Computed values

DFT (PBEsol) predicts that a single Au adatom on Cu(111) under 3% of biaxial tension (remark: the same calculation in r2SCAN+rVV10 missed its lab check on metal adatoms) has an adsorption energy referenced to the isolated gas-phase atom (negative if bound) of -3.365 eV.
DFT (PBEsol) predicts that a single Co adatom on monolayer 1T-HfSe2 (remark: the same calculation in r2SCAN+rVV10 missed its lab check on metal adatoms; functionals disagree on its spin) has an adsorption energy referenced to the isolated gas-phase atom (negative if bound) of -4.617 eV.
rev-vdW-DF2 predicts that an isolated Y adatom on the clean (010) surface of NiSi (space group Pnma, shortest axis b) (remark: the same calculation in r2SCAN+rVV10 missed its lab check on metal adatoms; the adatom is metastable, as it's lower once it enters or rearranges the surface; the thin slab distorts; the surface is metastable, as it has a lower form) has an adsorption energy referenced to the isolated gas-phase atom (negative if bound) of -5.864 eV.
DFT (PBEsol) gives an isolated Mg adatom on W(110) (remark: the same calculation in r2SCAN+rVV10 missed its lab check on metal adatoms) an adsorption energy referenced to the isolated gas-phase atom (negative if bound) of -2.294 eV.